Al2InGaTeSe3 [Cm], sheet, 1 monolayer by PBE+D3(BJ) → mean NN distance 2.498 Å, vertical distance between the top and bottom atoms 5.176 Å, lattice parameter a 3.887 Å, cell length b 6.750 Å
HfZr2TaS8 [P2], sheet, layer count 2 by PBE+D3(BJ) → mean NN distance 2.498 Å, vertical distance between the top and bottom atoms 8.784 Å, average spacing between adjacent layers 5.763 Å